DFT results

formula & space group & system & method & remark & result \\
\hline
amorphous In-Ga mixed oxide with a molar In-to-Ga ratio of 1:1 & - & O atom (bonded to 3 In at 2.01 to 2.21 Å), defect-free, quenched sample 4 & r2SCAN & such values missed their lab check; a learned potential made the glass & ¹⁷O quadrupole coupling C_Q (eQV_zz/h) 5.81 MHz; asymmetry ηQ of the quadrupole coupling tensor 0.68 \\
amorphous Si3N4 with 4.3 NH2 and 4.3 NH per nm² & - & tricarbonyl(cycloheptatriene)molybdenum adsorbed on a full inhibitor layer of acetylacetone (enol) (bound by Hacac + NH2* → C5H7O2* + NH3; 3.4 per nm²), less one molecule per cell,, 1.16 nm² cell & optB88-vdW//r2SCAN+rVV10 & not checked against measurements; one patch of a glass that a learned potential made; the slab has a lower form & energy change on adsorption of the intact molecule (negative if bound) -1.06 eV \\
the reaction CH3NH* → CH3* + NH* on Si-terminated IrSi(011) (axes b < a < c) & - & - & r2SCAN+rVV10//rev-vdW-DF2 & not checked against measurements & reaction energy for separately adsorbed reactants and products 0.16 eV \\
gas-phase reaction GaMe(NH2)2 → GaMe(NH2) + NH2 & - & - & a collision-limit estimate on ωB97M(2)//PBE0-D3(BJ) & not checked against measurements; a structure keeps a stray imaginary mode & upper bound on log10(k∞/s⁻¹) at 200 °C -24.6; upper bound on log10(k∞/s⁻¹) at 300 °C -17.2; upper bound on log10(k∞/s⁻¹) at 400 °C -12.0 \\
a-SiO₂ with OH coverage of 4.1 nm⁻² & - & O atom (in a molecule with no bond to the surface; bonded to H and P) of intact adsorbed BuPO3H2, coverage 0.69 per nm² & PBEsol ΔSCF on r2SCAN+rVV10 geometries & its lab check passed, but had no case like this; one small patch, and a learned potential made the glass; the surface is metastable, as it has a lower form & BE(O 1s) relative to E_vac of the surface prior to adsorption (single-line experimental calibration) 539.44 eV; EB(O 1s) − EB(substrate O 1s) 1.28 eV \\
B-Ta2O5 & C2/c & interstitial F & r2SCAN & - & QTAIM charge of the F atom with the defect in the -1 charge state -0.73 e \\
ZrO₂:(Y,Ta) in the polar Pca2₁ phase, on 6.25% and 6.25% of cation sites respectively & - & stress-free, one quasi-random Zr28Y2Ta2O64 cell, uniform polarization reversal through the tetragonal structure & r2SCAN & the same calculation in r2SCAN+rVV10 missed its lab check; real films switch at far lower fields & intrinsic coercive field from the maximum slope of the switching path, forward 10.2 MV/cm; intrinsic coercive field from max. dE/dP along the path, backward switching 8.6 MV/cm \\
bare monoclinic-phase ZrO₂ (-111) substrate & - & C atom (bonded to 2 H, C and S) of intact adsorbed EtSH, coverage 0.75 per nm² & r2SCAN ΔSCF on r2SCAN+rVV10 geometries & not checked against measurements & core-level C 1s binding-energy shift (relative to C bonded to 2 H, C and S in gaseous EtSH) -0.67 eV; initial-state part of the C 1s shift (relative to C bonded to 2 H, C and S in gaseous EtSH) 0.76 eV; final-state (screening) part of the C 1s shift (relative to C bonded to 2 H, C and S in gaseous EtSH) -1.43 eV \\
a free-standing (100) film of 6 cation layers cut from antipolar orthorhombic (Pbca) HfO2 & - & indexed on a 10.0 × 5.2 × 5.0 Å cell, with 4 H2O taken up on each face per 26 Å² cell & r2SCAN+rVV10 & not checked against measurements & mean bond distance from surface O to its 4 nearest-neighbor cations 2.16 Å; ⟨q_Bader⟩ of surface O_4c -1.34 e; mean metal–ligand bond length of surface OH species attached to 1 metal centre 2.01 Å; average Bader charge per surface OH with 1 cation neighbor -0.66 e; average bond length d_avg between surface OH and its 2 coordinating cations 2.13 Å; average net charge from Bader analysis of surface OH attached to 2 metal centers -0.67 e \\
uncovered (0001) face of ruthenium & - & surface Ru atom (bonded to 9 Ru, and to Cl of the adsorbate; level with the adsorbate-free surface's top heavy atom; one of 6 alike) beside the adsorbed product of the step TiCl3* → TiCl2* + Cl* (earlier: TiCl4 dissociates at its bond to Cl), coverage 0.99 per nm² & RPBE ΔSCF on r2SCAN+rVV10 geometries & its lab check passed, but had no case like this; the product may have lower forms & Ru 3d5/2 core-level binding energy relative to EF (calibrated against one experimental peak) 279.74 eV; EB(Ru 3d5/2) − EB(substrate Ru 3d5/2) -0.25 eV \\
clean (100) surface of TiN & - & 1,2,4-triazole adsorbed, 1.16 nm² cell, gas at 10 Pa & transition-state theory on optB88-vdW//r2SCAN+rVV10 & not checked against measurements & log10 of the equilibrium fractional coverage of the molecular (non-dissociated) precursor state at 250 °C, ignoring its reactions -2.7 \\
amorphous SiC:H with a hydrogen content of 42 at.% (simulation cell Si₄₀C₄₄H₆₀) & - & reaction Si-Si + H2O → Si-OH + H-Si of one molecule with one Si-Si bond, at one 2.49 Å bond picked for a low product, with the attacked Si bonded to 1 H, 2 C and 1 Si, and the leaving Si to 3 C and 1 Si at angles of 98°, 107° and 135° to the bond, in the product & r2SCAN+rVV10 & the glass is a bond-switching model & Bader charge on the attacked Si atom 2.89 e; Bader charge of the leaving silicon 2.68 e; Bader charge on the O atom of the molecule -1.47 e; Bader effective charge of the H atom that undergoes transfer -0.67 e \\
dissociation of adsorbed Mo(C₆H₆)₂ to adsorbed Mo(C₆H₆) and C₆H₆ on the Mo(110) surface with NH preadsorbed at a coverage of 4.6 nm⁻² & - & 1.75 nm² cell & harmonic transition-state theory on RPBE//rev-vdW-DF2 & any barrier to entering the layer is left out; the saddle is mainly another motion than the bond's breaking; may be too fast, as any rise to the separated fragments isn't counted & log₁₀ of the reaction probability per gas-surface collision at 300 °C, without blocking by the layer -18.3 \\
H-atom loss on electron ionization of gaseous N₂H (products: N₂⁺ + H + 2 e⁻) & - & parent molecule: diazenyl radical & B2GP-PLYP-D3(BJ)//ωB97X-D3(BJ) & not checked against measurements; the neutral has a lower form & thermochemical threshold Eth(0 K) 15.16 eV \\
amorphous MoO3 with 4.1 OH per nm² (a model of molybdenum's native oxide) & - & (cyclopentadienyl)trimethoxohafnium adsorbed, 1.46 nm² cell & rev-vdW-DF2//r2SCAN+rVV10 & not checked against measurements; includes a rearrangement of the surface; one patch of a glass that a learned potential made & energy change on adsorption of the intact molecule (negative if bound) -1.76 eV \\
pseudomorphic Cu on TiN(111), with a full layer of O in the places of the next N & - & 3 monolayers & r2SCAN+rVV10 & an idealized termination & workfunction 4.35 eV; shortest distance between the first layer and substrate O atoms 1.95 Å; average Bader charge of the first-layer atoms 0.23 e; size of the outermost atomic layer's Hirshfeld spin moment, per atom 0.00 μ_B; d-band center of the top layer relative to the Fermi level -2.12 eV \\
Nb(110) with 3.3 F per nm² on its terrace & - & etch step *NbO + *F → NbOF(g) (the Nb is an adatom, and takes F from the terrace), 1.23 nm² cell & rev-vdW-DF2//r2SCAN+rVV10 & not checked against measurements; its electronic state is in doubt; the open-shell product is less sure & overall reaction energy to the desorbed products 4.89 eV \\
(111)-oriented silicon with H termination (1 H per surface Si) & - & reaction Si-H* + Si2Cl6 → Si-Si(SiCl3)Cl2* + HCl (ligand exchange on a hydrogen-ended surface; SiCl3 = trichlorosilyl), 1.15 nm² cell & r2SCAN+rVV10 & - & zero-point energy correction to the activation barrier from the adsorbed state -0.10 eV; ΔZPE (separated reactants → transition state) -0.09 eV; change in zero-point energy upon adsorption, before any reaction 0.01 eV; zero-point contribution to the reaction energy, with reactants and products each at infinite separation -0.05 eV \\
gas-phase protolysis NiCp2 + N2H4 → Ni(NH2NH)Cp + CpH & - & - & ωB97X-D3(BJ) & - & d(Ni–N) of the new bond in the first product 1.85 Å; MBO(Ni–N) for the new bond in the first product 1.48; Hirshfeld charge q(Ni) in the first product 0.10 e; new H–C bond length in the second product 1.11 Å; Mayer bond order of the new H-C bond in the second product 0.92 \\
one added water molecule (whole or as two hydroxyls) in amorphous In-Ga oxide (In:Ga = 1:2) & - & at a site beside a void where it rests at charge 0 as two hydroxyls, with O bonded to Ga at 1.86 Å, Ga at 2.09 Å, and O bonded to Ga at 1.89 Å, Ga at 2.07 Å & DD-PBE0 & a learned potential made the glass; not checked against measurements, and a related check on crystals missed; one site in one model; includes a lasting rearrangement of the glass & E_2OH − E_molecule -0.80 eV \\
initially clean NiAl(110) after adsorption of 4.3 H atoms per nm² & - & removal of one surface atom as Ni(g), 0.92 nm² cell & rev-vdW-DF2//r2SCAN+rVV10 & not checked against measurements; an upper bound & ΔE_rem (minimum over sites found, any ligands supplied by the surface) 5.81 eV \\
NbIrSi & No. 62 & r2SCAN structure, axes b < a < c & r2SCAN+SOC + Boltzmann transport with a constant mean free path & not checked against measurements & transverse orbital magnetoresistance ratio averaged over three axes for field times mean free path of 100 T nm 1.9 %; transverse orbital magnetoresistance ratio averaged over three axes for field times mean free path of 1000 T nm 76 %; orbital magnetoresistance with field parallel to current (average of three axes, B times mean free path = 100 T nm) 0.63 %; orbital magnetoresistance with field parallel to current (average of three axes, B times mean free path = 1000 T nm) 17 % \\
breakdown of SiI₂CH₃ already adsorbed on copper (111) into CH₃* and SiI₂* & - & - & optB88-vdW//rev-vdW-DF2 & the same calculation in rev-vdW-DF2 missed its lab check; the barrier may be too low, as DFT didn't follow the whole path & activation barrier relative to the adsorbed reactant 1.43 eV \\
the gas-phase reaction TaH5 + NH3 → TaH4(NH2) + H2 & - & - & transition-state theory on PBE0-D3(BJ)//ωB97M-V & not checked against measurements; the reactants first form a complex; the barrier from the reactants' complex may be much higher; at the collision or kT/h limit & log10 of the effective first-order rate constant in s⁻¹ for 100 Pa of coreactant at 200 °C 7.0; log10 of the effective first-order rate constant in s⁻¹ for 100 Pa of coreactant at 300 °C 6.9 \\
La in place of Hf at the 180° domain wall on (100) in polar orthorhombic (Pca21) HfO2 & - & with the tetragonal pattern kept and the polar layers in register, charge -1, defect at (0.5, 0, 0.5) of the non-polar parent's cell, one defect per 51 Å² of wall & r2SCAN on r2SCAN+rVV10 geometries & not checked against measurements; uncorrected for its images' field, which can attract the wall & unsigned energy difference of the defect between the two domains 0.003 eV \\
elementary step *SiFI → *SiF + *I on the Ni/Si-terminated (010) facet of NiSi in the cell setting with b < a < c & - & - & rev-vdW-DF2 & - & length of the breaking Si-I bond in the transition state 2.95 Å; magnitude of the imaginary vibrational wavenumber at the saddle point, slab kept rigid 155 cm⁻¹; q_ads(TS), net Bader charge -0.27 e; zero-point energy contribution to the forward activation barrier -0.02 eV \\
free pair of neutral gallium atoms & - & lowest electronic state found, relative to the separate atoms & scalar-relativistic Hartree-Fock & not checked against measurements & interatomic potential energy U(r) at r = 0.25 Å 9832.8 eV; interatomic potential energy U(r) at r = 0.3 Å 6471.6 eV; interatomic potential energy U(r) at r = 0.35 Å 4301.4 eV; interatomic potential energy U(r) at r = 0.4 Å 2917.7 eV; interatomic potential energy U(r) at r = 0.45 Å 2059.7 eV; interatomic potential energy U(r) at r = 0.5 Å 1509.3 eV \\
amorphous In-Ga-Zn-O (In:Ga:Zn = 10:1:1) & - & O atom (bonded to 3 In; 2.94 Å from the defect) at interstitial H (charge +1; as a hydroxyl; nearest metals Zn at 2.2 Å, In at 2.5 Å, In at 2.6 Å, In at 2.7 Å and In at 2.9 Å) & r2SCAN & such values missed their lab check; a learned potential made the glass; the sign means little, as η is near 1 & ¹⁷O quadrupole coupling C_Q (eQV_zz/h) 4.73 MHz; asymmetry ηQ of the quadrupole coupling tensor 0.91 \\
N vacancy close to the SiO₂/GaN interface for the two polar orientations of GaN & - & 3.9 Å into the GaN from interface 1, the Ga face, (0001), of GaN against SiO2, at a site bonded to 4 Ga & TASK & one site in one model; not converged with the cell's size; the same calculation in HSE06 missed its lab check & effective correlation energy U_eff at charge state +2 -0.16 eV \\
MgO (magnesium monoxide) & - & Nb substituting for Mg, charge +3 & r2SCAN & - & d(Nb–O) for the 6 closest O atoms 1.99 Å; Nb–O bond-stretching force constant (6 nearest O neighbours) 8.7 eV/Å² \\
gas-phase reaction TeMe(SH) → TeMe + SH & - & - & ωB97M-V//PBE0-D3(BJ) in PySCF & not checked against measurements; spin-orbit coupling is treated only roughly & bond dissociation enthalpy at 298 K 214.4 kJ/mol \\
α-Al₂O₃(0001) (initially bare) at a coverage of 7.3 HBr/nm² & - & removal of one surface atom as H2O(g), 1.37 nm² cell & RPBE//r2SCAN+rVV10 & not checked against measurements; a rebuilt layer, which a real surface needn't reach; an upper bound & ΔE_rem (minimum over sites found, any ligands supplied by the surface) 1.33 eV \\